monoclinic I2IrTh2 [C2/m] / r²SCAN+rVV10 / distance between the nearest thorium and iridium atoms 2.82 angstrom / distance between the nearest thorium and iodine atoms 3.34 angstrom
monoclinic C6H4Ag2AsNO6 [P21] / r²SCAN+rVV10 / distance between the nearest oxygen and hydrogen atoms 0.99 angstrom / distance between the nearest carbon and hydrogen atoms 1.08 angstrom / distance between the nearest oxygen and nitrogen atoms 1.22 angstrom / distance between the nearest carbon and oxygen atoms 1.32 angstrom / nearest-neighbour C–C distance 1.38 angstrom / distance between the nearest arsenic and oxygen atoms 1.68 angstrom
monoclinic Br4OTlU [C2/m] / r²SCAN+rVV10 / distance between the nearest uranium and oxygen atoms 2.05 angstrom / distance between the nearest uranium and bromine atoms 2.73 angstrom / distance between the nearest thallium and bromine atoms 3.41 angstrom
monoclinic CaPt3Si2 [C2/m] / r²SCAN / nearest-neighbour Si–Si distance 2.35 angstrom / distance between the nearest platinum and silicon atoms 2.39 angstrom / distance between the nearest calcium and platinum atoms 2.97 angstrom
orthorhombic Ga2InSr6 [Immm] / r²SCAN / nearest-neighbour Ga–Ga distance 2.50 angstrom / distance between the nearest strontium and gallium atoms 3.28 angstrom / distance between the nearest strontium and indium atoms 3.55 angstrom
monoclinic Ba5Co5FO13 [Cc] / r²SCAN+U / distance between the nearest cobalt and oxygen atoms 1.76 angstrom / distance between the nearest barium and fluorine atoms 2.64 angstrom / distance between the nearest barium and oxygen atoms 2.70 angstrom
tetragonal Cd4Li8Sr [I4/mmm] / r²SCAN / nearest-neighbour Cd–Cd distance 2.84 angstrom / distance between the nearest lithium and cadmium atoms 2.88 angstrom / nearest-neighbour Li–Li distance 2.97 angstrom / distance between the nearest lithium and strontium atoms 3.51 angstrom
tetragonal F2NaRb [P4/nmm] / r²SCAN / distance between the nearest sodium and fluorine atoms 2.18 angstrom / distance between the nearest rubidium and fluorine atoms 2.71 angstrom
SrLaAgSn [F-43m] / r²SCAN / distance between the nearest lanthanum and silver atoms 3.40 angstrom / distance between the nearest strontium and silver atoms 3.40 angstrom / distance between the nearest strontium and tin atoms 3.40 angstrom
Na2CeUS4 [P2/m] / r²SCAN / distance between the nearest uranium and sulfur atoms 2.82 angstrom / distance between the nearest cerium and sulfur atoms 2.86 angstrom / distance between the nearest sodium and sulfur atoms 2.94 angstrom
triclinic La2MgY3 [P-1] / r²SCAN / distance between the nearest yttrium and magnesium atoms 3.21 angstrom / distance between the nearest lanthanum and magnesium atoms 3.24 angstrom
Zr2NiAs [Amm2] / r²SCAN / distance between the nearest nickel and arsenic atoms 2.41 angstrom / distance between the nearest zirconium and nickel atoms 2.73 angstrom / distance between the nearest zirconium and arsenic atoms 2.75 angstrom